Simulation summary

Q: What does PBEsol give for TiSe (P63/mmc) (+1% uniaxial strain along [0001], other dimensions held) (remark: without LO-TO splitting)?
A: The highest-frequency Γ mode without LO–TO splitting is 266 1/cm.

Q: What does r2SCAN give for Rb2PdH6 (Fm-3m)?
A: The cell volume per atom is 17 Å3/atom.

Task: estimate the MS-B86bl result for NbMo3 (Immm) (at 8 GPa).
Answer: cell volume per atom 16 Å3/atom

Q: What does HSE06 give for SnGeSi4 (P3m1) (-1.6% uniaxial strain along [0001])?
A: The cell volume per atom is 23 Å3/atom.

Task: estimate the PBEsol result for In3Ga2Al2N7 (I-4m2).
Answer: hole effective mass (harmonic mean over directions) 0.339 mₑ, Voigt–Reuss–Hill shear modulus 78.32 GPa, Hill Young's modulus EH 203.1 GPa, second-order elastic constant C11 300.4 GPa and second-order elastic constant C12 62.70 GPa

Task: estimate the GLLB-SC result for GeSi2C3 (P3m1).
Answer: computed electronic band gap 2.8 eV

Q: What does HISS give for Ga3AsSb2 (P6_3mc)?
A: The computed electronic band gap is 0.3 eV.

Q: What does PBEsol give for Nb2Pd (I4/mcm) (-1.6% biaxial strain in the (001) plane)?
A: The cell volume per atom is 17 Å3/atom.